Computed values

- Zn(C$_2$H$_5$)/Ru(0001): r2SCAN+rVV10//rev-vdW-DF2 (remark: the same calculation in rev-vdW-DF2 missed its lab check) formation energy (against Zn(s), CH4(g) and H2(g)) 0.78 eV